We ran r²SCAN on the (11-20) surface plane of Li2Mg3VMo6N12 in P-31m and found that its WF is 3.65 eV.

We ran r²SCAN on the (111) surface of Sr2CoPd6 in Fm-3m and found that its WF is 3.76 eV.

When the (102) surface of Co2FeAl in P4/mmm is calculated with r²SCAN, the WF is 4.88 eV.

We ran r²SCAN on the (011) surface plane of Ti4MnN2 in Cmcm and found that its WF is 3.18 eV.

When the (100) surface plane of BaSbSeS2 in P21/c is calculated with r2SCAN+rVV10, the WF is 3.71 eV.

We ran r²SCAN on the (110) surface plane of ScAu2Al in Fm-3m and found that its WF is 3.99 eV.

We ran r²SCAN on the (10-12) surface of Nb5Si3 in P63/mcm and found that its WF is 4.26 eV.

We ran r²SCAN on the (110) surface plane of LiVCoGe in F-43m and found that its WF is 3.00 eV.

We ran r²SCAN on the (211) surface plane of W5Si3-type pentavanadium trisilicide and found that its WF is 4.50 eV.

We ran r²SCAN on the (100) surface of Mn3CoNi2 in C2/m and found that its WF is 4.26 eV.

As measured, MnB2 (P6/mmm) has a work function of 4.14 eV (probably effective work function, thermionic emission). When the (11-22) surface plane of AlB2-type manganese diboride is calculated with r²SCAN, the WF is 4.82 eV.

When the (102) surface plane of Fe2CoNi in P4/mmm is calculated with r²SCAN, the WF is 4.78 eV.

We ran r²SCAN on the (332) surface plane of tetragonal dimanganese boride in I4/mcm and found that its WF is 4.46 eV.

In experiments on CoSi (P213), the work function is 4.87 eV (polycrystal). When the (011) surface plane of cobalt monosilicide in P21/c (NSP calculation) is calculated with r²SCAN, the WF is 5.03 eV.

When the (112) surface plane of MgNi2Pd5 in P4/mmm is calculated with r²SCAN, the WF is 4.61 eV.

When the (100) surface plane of nickel polonide in P4/nmm (NSP calculation) is calculated with r2SCAN+rVV10, the WF is 4.42 eV.

When the (201) surface plane of NaBi in P4/mmm is calculated with r2SCAN+rVV10, the WF is 3.01 eV.

When the (001) surface plane of ThWN3 in Pnma is calculated with r²SCAN, the WF is 3.39 eV.

We ran r²SCAN on the (130) surface plane of tricobalt boride in Cmcm and found that its WF is 4.97 eV.

We ran r²SCAN on the (111) surface plane of Mn2HgGa in P4/mmm and found that its WF is 4.18 eV.

We ran r²SCAN on the (10-11) surface plane of Hf2ZrNi9 in P63/mmc (NSP calculation) and found that its WF is 4.49 eV.

We ran r²SCAN on the (112) surface plane of Mo3Mn in P4/mmm and found that its WF is 3.97 eV.

We ran r²SCAN on the (112) surface plane of Mn4Rh3Pt in I4/mmm and found that its WF is 4.29 eV.

When the (332) surface plane of Nb4BeSi in P4/mcc is calculated with r²SCAN, the WF is 4.23 eV.